[r2SCAN] InAl2BP4 (R3m): ΔE_f = -0.32 eV/atom
[TM] S2 Sb2 Te1 (R3m, no. 160) (remark: doubtful: it includes the strain energy of another functional's geometry): ΔE_f = -0.24 eV/atom
[PBEsol] Si2 Ti1 V1 (P2/m, no. 10): ΔE_f = -0.50 eV/atom
[r2SCAN] RaCd2Bi2 (P-3m1): ΔE_f = -0.51 eV/atom
[LAK] corundum-type manganese(III) oxide (remark: doubtful: it includes the strain energy of another functional's geometry): ΔE_f = -2.14 eV/atom; vs experimental value: Mn2O3 (phase not stated): formation enthalpy -971 kJ/mol (298 K)
[SevenNet-0 (machine-learned potential)] strontium hexafluorosilicate (Fm-3m, no. 225): ΔE_f = -3.47 eV/atom
[PET-OMat-S (machine-learned potential)] Ti4Te3Se (C2): ΔE_f = -0.72 eV/atom
[r2SCAN] Ag2 Cu1 In1 (I4/mmm, no. 139): ΔE_f = 0.03 eV/atom
[optB86b-vdW] Al4 Cu1 Pt1 Sc2 (Amm2, no. 38) (remark: doubtful: it includes the strain energy of another functional's geometry): ΔE_f = -0.73 eV/atom
[RPA@r²SCAN] Ba1 Ir1 Te1 (P-6m2, no. 187): ΔE_f = -0.73 eV/atom
[SevenNet-0 (machine-learned potential)] Li2 Rh1 Sb1 (F-43m, no. 216): ΔE_f = -0.60 eV/atom
[r²SCAN+rVV10] Al1 P1 S2 Se1 (C2/m, no. 12) (remark: doubtful: it includes the strain energy of another functional's geometry): ΔE_f = -0.56 eV/atom